CaNiCu2 (R3m, no. 160) | r2SCAN meta-GGA | mean Bader charge (Ca) 1.39 e | mean Bader charge (Ni) -0.56 e | mean Bader charge (Cu) -0.41 e